r²SCAN+rVV10 predicts that the etch step (*NH)2(*O)Si(OH) + HCl(g) → (*NH)2(*O)SiCl + H2O(g) (HCl replacing OH) on amorphous Si2N2O with 1.7 NH2, 3.4 OH and 3.4 NH per nm² (at the Si that starts bonded to O at 1.62, O at 1.66, N at 1.70 and N at 1.73 Å, whose 1.62 Å bond breaks, 1.18 nm² cell) (remark: one patch of a glass that a learned potential made; one site of one small amorphous model; the surface is metastable, as it has a lower form) has a transition-state ZPVE relative to that of the separated reactants of 0.13 eV. r²SCAN+rVV10 gives the reaction Zn-O + H2O → Zn-OH + H-O of one molecule with one Zn-O bond in ZnSnO3 in the amorphous state (at one typical 2.06 Å bond of the attacked ZnO5 unit, leaving-group O attached to 2 Sn and 2 Zn, its other bonds at 104°, 109° and 110° to this one) (remark: a learned potential made the glass; other bonds change too; the highest of 2 saddles; the H passes by way of another atom; the energy may include a settling of the glass; a higher saddle may lie on the way) a change in zero-point energy from the isolated gas molecule and empty glass to the transition state of 0.08 eV.